## K2AuAsS4 in P21/m, neutral vacancy on the K sublattice (11-fold site), 32-site supercell
DFT (r2SCAN) results
mean outward relaxation of the nearest neighbours around the defect: 0.030 Å
max. displacement of host atoms: 0.175 Å

## ScZr4Se8 in R-3m, neutral Zr-on-Se antisite (4-fold site), 26-site supercell
DFT (r2SCAN) results
mean outward relaxation of the nearest neighbours around the defect: -0.044 Å
max. displacement of host atoms: 0.210 Å